- LaRhSb2, (100) thin film, slab thickness of about 13 Å, indexed in the ordered cell, La atoms nearest the surface replaced with Lu: HSE06 work function φ 4.13 eV
- Sc3BC3, (110) thin film, slab thickness of about 12 Å, indexed in the ordered cell, Sc atoms nearest the surface replaced with Mg: r2SCAN work function φ 4.43 eV
- Pt2PdNi4 (R3m, rhombohedral), (11-20)-oriented surface, thickness t = 4.0 Å: PBEsol work function φ 4.94 eV
- W4Rh5Zn (P4/mmm), (110) surface, 3.9 Å film: HISS (remark: doubtful) work function φ 4.60 eV